DFT results

Task: estimate the SevenNet-l3i5 (machine-learned potential) result for Sn3Co8Cr4Si (R-3m).
Answer: heat of formation -0.06 eV/atom

Task: estimate the r2SCAN+rVV10 result for Ga4Au3NiCa2 (P-4m2).
Answer: heat of formation -0.55 eV/atom